Compound	Symmetry	Case	Theory	Remark	Nuclear quadrupole coupling constant of ⁴⁵Sc [MHz]	η<sub>EFG</sub>
monoclinic HfO2	P21/c	Sc on Hf's site next to interstitial Li, charge +1, spin 1/2, about C1 symmetry, nucleus: Sc with 7 O at 2.04 to 2.27 Å and 1 Li at 2.43 Å, part of the defect, 2.19 Å from the atom with the most spin	HSE06 hybrid DFT	not checked against measurements	8.16	0.37